First-principles data

r2SCAN meta-GGA run on Al2O3–crystalline Ta3Pt interface, interfacial oxygen 4.5 nm⁻² (remark: a learned potential made the glass) finished: Φ_m of the separated electrode = 4.811 eV, W_sep (unrelaxed) = 2.509 J m⁻²
r²SCAN+rVV10 with HSE06 band edges run on ScBO3 (10-14) covered by BaPd (010) (remark: this method failed a lab check: a barrier's change between two metals on one substrate) finished: barrier height Φ_Bn = 0.88 eV, barrier height Φ_Bp = 5.44 eV
r²SCAN+rVV10 with HSE06 band edges run on Pnma HfSi(210) on Pnma Sr2Sn(100) (remark: this method failed a lab check: a barrier's change between two metals on one substrate) finished: barrier height Φ_Bn = 0.37 eV, barrier height Φ_Bp = 0.16 eV
r2SCAN meta-GGA run on diamond (111) with a WSi2 overlayer finished: specific interfacial energy = 3.65 J m⁻²
r²SCAN+rVV10 run on Fddd TiSi2(111) on P42/mnm MgF2(100) finished: minimum interfacial distance = 2.62 Å, interface dipole barrier = -0.07 eV
r2SCAN meta-GGA run on La0.7Ba0.3O1.35/Si interface (remark: a learned potential made the glass; this method failed its lab check) finished: density ρ of the insulating film = 5.517 g/cm^3, gate dielectric optical permittivity ε_opt = 3.842
r²SCAN+rVV10 run on Ba2SnO4 (001)/cubic GeTe (100) finished: ideal work of separation = 0.59 J m⁻², minimum interfacial distance = 2.06 Å, interface dipole barrier = -3.76 eV
r²SCAN+rVV10 run on Cd (0001)/YScO3 (100) finished: minimum interfacial distance = 2.39 Å, interface dipole barrier = 0.60 eV
r2SCAN meta-GGA run on Sc3Si5 on ZnSe(110) finished: specific interfacial energy = 0.00 J m⁻²
r²SCAN+rVV10 run on MnIr (110)/hexagonal CdSe (11-20) finished: minimum interfacial distance = 2.50 Å, interface dipole barrier = 0.61 eV
r²SCAN+rVV10 with HSE06 band edges run on Fm-3m TiC(100) on Pnma CaTiO3(001) (remark: this method failed a lab check: a barrier's change between two metals on one substrate) finished: barrier height Φ_Bn = 0.42 eV, barrier height Φ_Bp = 3.51 eV
r²SCAN+rVV10 run on Cu(111) on BaO-ended BaSnO3(001) (cubic perovskite structure) finished: interface spacing = 2.50 Å
a dielectric-dependent hybrid + spin-orbit coupling run on Na0.5Ag0.5NbO3/YGa0.75Lu0.25O3, strained to NdGaO3 (001) finished: VBO (Na0.5Ag0.5NbO3 − YGa0.75Lu0.25O3) = 0.735 eV, computed E_g(Na0.5Ag0.5NbO3) = 2.391 eV, computed E_g(YGa0.75Lu0.25O3) = 6.162 eV
r²SCAN+rVV10 run on TiAlN2 (001) [rock salt (100)]/Bi2Te3 (0001) (remark: this method failed a lab check: work of separation) finished: ideal work of separation = 0.94 J m⁻²
r²SCAN with HSE06 band edges run on ZrN on GaN(0001) (remark: this method failed its lab check) finished: barrier height Φ_Bn = 0.95 eV, barrier height Φ_Bp = 2.20 eV
HSE06 + spin-orbit coupling run on Ge/Zn0.625Mg0.375S0.6875Se0.3125 on GaAs(110) finished: VBO (Ge − Zn0.625Mg0.375S0.6875Se0.3125) = 2.251 eV, computed E_g(Ge) = 0.711 eV, computed E_g(Zn0.625Mg0.375S0.6875Se0.3125) = 3.061 eV
r²SCAN+rVV10 with HSE06 band edges run on In2Se3-tet on PtSeTe (remark: this method failed a lab check: barrier for holes) finished: VBO (PtSeTe − In2Se3-tet) = 0.639 eV
r²SCAN+rVV10 run on Y2SiO5 (20-1)/Nb (110) (remark: this method missed its lab check) finished: static dielectric constant κ of the film's parent bulk crystal perpendicular to the interface = 10.8, ion-clamped dielectric constant of the film's bulk crystal perpendicular to the film plane = 3.33
HSE06 hybrid DFT run on Se substituting for Ge or Si at the Si/Si0.75Ge0.25(001) interface, incorporated dose: 1.66x10^14 at/cm2 (remark: the alloy is an ordered stand-in) finished: E_rel (Ge site, Si0.75Ge0.25 interior, main interface site = 0) = 0.00 eV, solute energy measured from the principal interface site (substitutional for Ge, third Si0.75Ge0.25 atomic plane) = 0.00 eV, energy at the Ge site in the second atomic layer of Si0.75Ge0.25 relative to the main interface site = 0.00 eV, E(Si site, interior of Si) − E(main interface site) = 0.04 eV
r2SCAN meta-GGA run on ScNiGa2 on ZnSe(001) finished: specific interfacial energy = 0.13 J m⁻²
r2SCAN meta-GGA run on PdSi on InAlAs2(110) finished: specific interfacial energy = 0.67 J m⁻²
r²SCAN+rVV10 with HSE06 band edges run on Sr(111) on LaOCl(001) (matlockite structure) finished: barrier height Φ_Bn = 0.53 eV
HSE06 + spin-orbit coupling run on Al0.5625Ga0.4375N/In0.1875Al0.8125N on GaN(10−10) finished: CBO (In0.1875Al0.8125N − Al0.5625Ga0.4375N) = -0.347 eV, computed E_g(Al0.5625Ga0.4375N) = 4.117 eV
r2SCAN meta-GGA run on Al2O3–Cd3Ga interface (remark: a learned potential made the glass; this method failed a lab check: effective work function on HfO₂) finished: effective workfunction Φ_eff = 3.845 eV